Simulation summary

transition-state theory on rev-vdW-DF2//r2SCAN+rVV10 run on clean molybdenum (110) surface, MoO2Cl2 adsorbed on a full inhibitor layer of (dimethylamino)trimethylsilane (bound by SiMe3(NMe2) → SiC5H14N* + ½ H2; 2.0 per nm²), less one molecule per cell,, cell footprint 1.54 nm² (remark: not checked against measurements; with estimated vibrations) finished: Arrhenius activation energy of molecular desorption (400 °C) = 4.93 eV, log10 of the rate constant of molecular desorption in s⁻¹ (250 °C) = -29.3, log10 of the rate constant of molecular desorption in s⁻¹ (400 °C) = -18.7, log10 of the rate constant of molecular desorption in s⁻¹ (550 °C) = -12.0
rev-vdW-DF2 run on the reaction MoO2Cl2* + SiCl3* → MoO2Cl* + SiCl4* on Si-terminated tetragonal MoSi2(112) (remark: this method missed its lab check; further bonds break past the saddle) finished: activation barrier from the separately adsorbed reactants = 1.56 eV
optB88-vdW//r2SCAN+rVV10 run on non-crystalline Al2O3 with 7.2 surface OH groups per square nanometer, reaction tBuCOOH → O2CtBu* + H* (by O-H scission; tBuCOOH = pivalic acid), cell footprint 1.11 nm² (remark: not checked against measurements; one patch of a glass that a learned potential made; the slab has a lower form) finished: reaction energy (from the separated reactants to the adsorbed products, with the surface annealed) = -1.67 eV
LAK ΔSCF on r2SCAN geometries run on low-density non-crystalline InGaZnO4 (mass density 5.53 g/cm³), Zn atom (with a share of the trapped electrons; neighbours O at 1.94, 2.04 and 2.42 Å; nearest metal Ga at 2.49 Å; 1.68 Å from the defect) at an O vacancy (charge 0; the missing O was bonded to 1 Ga and 2 Zn; nearest metals Zn at 1.7 Å, Ga at 1.9 Å, Zn at 2.5 Å, Zn at 3.3 Å and Ga at 3.8 Å) (remark: not checked against measurements; a learned potential made the glass; it may ionize in a larger cell) finished: core-level Zn 2p binding-energy shift (relative to its element's mean in the defect-free film) = -0.39 eV
binary-encounter-Bethe (BEB) theory on Hartree-Fock orbitals with an ωB97M-V threshold run on gaseous RhOCl, name: chlorooxorhodium (remark: not checked against measurements; its ionization threshold is unsure; Hartree-Fock's electronic state may differ from DFT's) finished: total electron-impact ionization cross section at 100 eV = 9.09 Å², total electron-impact ionization cross section at 200 eV = 7.53 Å², total electron-impact ionization cross section at 500 eV = 4.60 Å², total electron-impact ionization cross section at 1000 eV = 2.84 Å²
harmonic transition-state theory on rev-vdW-DF2 run on decomposition of surface-bound NH3 to surface-bound NH2 and hydrogen adatom on Co(0001) (remark: this method missed its lab check on barriers) finished: log10 of the forward rate constant in s⁻¹ (200 °C) = 2.2, log10 of the forward rate constant in s⁻¹ (300 °C) = 4.0, log10 of the forward rate constant in s⁻¹ (400 °C) = 5.3, log10 of the backward rate constant in s⁻¹ (300 °C, per site at unit coverages) = 3.0, log10 of the reaction probability per collision from the gas (300 °C) = -4.2
RPBE//rev-vdW-DF2 run on the reaction CHNH2* → CNH2* + H* on Al/Ir-terminated IrAl(110) finished: activation barrier from the adsorbed reactant = 1.00 eV
r2SCAN ΔSCF on r2SCAN+rVV10 geometries run on hydroxylated monoclinic HfO2(-111), with 2.3 terminal OH and 2.3 bridging OH per nm², C atom (bonded to 3 H and O; one of 4 alike) of intact adsorbed Hf(OMe)4, coverage 0.76 per nm² (remark: its lab check passed, but had no case like this; a bond of the surface opens) finished: core-level C 1s binding energy (from the vacuum level of the adsorbate-free surface, calibrated to one measured line) = 291.16 eV
HSE06-D3(BJ)//r2SCAN+rVV10 run on non-crystalline SiO2 bearing 4.1 surface OH groups per nm², reaction O-H* + SiH2I2 → O-SiHI2* + H2 (first ligand exchange), calculated in a cell of 1.45 square nanometers (remark: one patch of a glass that a learned potential made) finished: theoretical gap of the thin slab with its surface states (before the step) = 7.32 eV, highest occupied level of the slab (before the step, relative to vacuum) = -9.09 eV, lowest unoccupied level of the slab (before the step, relative to vacuum) = -1.78 eV, theoretical gap of the thin slab with its surface states (at the transition state) = 4.75 eV, theoretical gap of the thin slab with its surface states (after the step, with any gaseous product gone) = 5.57 eV, highest occupied level of the slab (after the step, with any gaseous product gone, relative to vacuum) = -7.55 eV
transition-state theory on r2SCAN+rVV10 run on (110) face of silicon in which every outermost atom carries one hydrogen atom, reaction Si-H* + AsH3 → Si-AsH2* + H2, cell footprint 1.25 nm², gas pressure set to 10 Pa (remark: not checked against measurements) finished: log10 of the prefactor of desorption of the gaseous product in s⁻¹ (250 °C) = 11.6, log10 of the rate constant of desorption of the gaseous product in s⁻¹ (250 °C) = 12.1
a mean-field microkinetic model on optB88-vdW//rev-vdW-DF2 (worse than guessing on published processes) run on thermal Ru ALD (precursor: Ru(DMPD)2, reactant gas: (CH3)3CNH2, substrate: Ru(0001)), doses: 10 Pa for 2 s then 100 Pa for 10 s, with 5 s purges, dmpd: 2,4-dimethylpentadienyl (remark: this model missed its lab check; the model has no sink for the precursor's carbon, so any that stays limits growth; no growth of Ru, with solid C favoured; that may be false, as this functional puts deposition too far uphill) finished: net Ru growth per cycle (100 °C) = 0.00 atoms/nm², net Ru growth per cycle (200 °C) = 0.00 atoms/nm², net Ru growth per cycle (300 °C) = 0.00 atoms/nm², net Ru growth per cycle (400 °C) = 0.00 atoms/nm²
RPBE//r2SCAN+rVV10 run on Si0.5Ge0.5(100)-(2×1) slab with every dimer atom bonded to a single F, etch step (*Ge)GeF3 + H(g) → *Ge• + GeHF3(g) (H• breaking the last Ge-Ge back bond; once the site has reacted with 2 F2), simulation cell with a 1.22 nm² cross-section parallel to the surface (remark: not checked against measurements; one random arrangement of the alloy) finished: reaction energy (from the separated reactants to the separated products) = -2.44 eV